theta-Al₂O₃, +0.8% (001) biaxial strain by PBE → hole mass (harmonic mean over directions) 4.103 m_e, energy relative to the unstrained cell 1.470 meV/atom, mean in-plane stress, positive in tension 3.062 GPa